[r²SCAN] hexagonal TaNb₃C₂N₂ in No. 187: DOS within ~0.4 eV of EF = 0.369 states/eV per atom
[GGA-PBEsol] tetragonal MoRhPt in No. 107: formation energy from the elements = -0.28 eV/atom
[BEEF-vdW] orthorhombic Ta₆WMo₅ in No. 71: DOS within ~0.4 eV of EF = 0.774 states/eV per atom
[sX-LDA] (112̄0)-oriented rhombohedral NaLuSe₂ surface in No. 166, 4.0 Å thick layer (remark: doubtful: it includes the strain energy of another functional's geometry): γ_surf = 0.68 J/m2
[GGA-PBEsol] monoclinic Ba₃PtAs₄ in No. 12, palladium dopant on a platinum site (Pd_Pt), 1-in-5 replacement: substitution energy E_sub = 0.12 eV
[r²SCAN] (100)-oriented tetragonal RhCo₂Ni surface in No. 139, 5.4 Å thick layer: magnetic moment per atom = 1.47 μ_B/atom
[r²SCAN-L] monoclinic TiSnSe₂Te₂ in No. 10, nanosheet, number of layers: 1 (remark: doubtful): workfunction = 5.36 eV
[GGA-PBEsol] tetragonal SrTaIr in No. 129: c33 = 52.37 GPa, c44 = 27.85 GPa, Poisson's ratio (Hill) = 0.283, longitudinal sound velocity vl (polycrystalline) = 3.255 km s⁻¹, S-wave velocity of the polycrystalline material = 1.792 km s⁻¹, Debye temperature from elastic constants = 203.5 K
[r²SCAN] orthorhombic Ca₂AuN in No. 63, bismuth dopant on a gold site (Bi_Au), doped with 25% bismuth (remark: doubtful: the cells may differ in a second way, such as a distortion that only some of them made, so their differences needn't come from the stated change): a-axis length = 3.509 angstrom, cell length b = 18.72 angstrom, c = 5.006 angstrom, avg. dopant–NN distance (13 neighbors) = 3.381 angstrom
[r²SCAN] (0001)-oriented rhombohedral bismuth(III) selenide surface in No. 167, 9.7 Å thick layer: E_vac − E_VBM = 4.92 eV
[r²SCAN] triclinic BaCuBiTe₃ in No. 2, lead dopant on a bismuth site (Pb_Bi), 1-in-6 replacement (remark: doubtful): substitution energy E_sub = -0.46 eV
[r²SCAN] Hf2TlC in P63/mmc, (10-10) surface, 8.6 Å film: DOS within ~0.2 eV of EF = 0.488 states/eV per atom
[PET-OMAD-S (machine-learned potential)] trigonal Ag₅Cu₄ in No. 164, neutral nitrogen interstitial (Nᵢ), supercell of 36 atoms, under copper-rich conditions: energy of formation = 0.84 eV
[r²SCANh] α-zinc phosphide: computed widest DOS gap near the Fermi level EF = 1.199 eV, computed energy of the lowest unoccupied state relative to the highest occupied state = 1.199 eV [measured: band gap 1.5 eV (tetragonal, direct)]
[HSE] Ba3CaRu2O8Cl in Cm, middle pair (remark: doubtful: it includes the strain energy of another functional's geometry): energy change ΔE on forming the pair from isolated defects = -5.698 eV
[GGA-PBEsol] Zr2N2Te in P63/mmc: formation energy from the elements = -1.54 eV/atom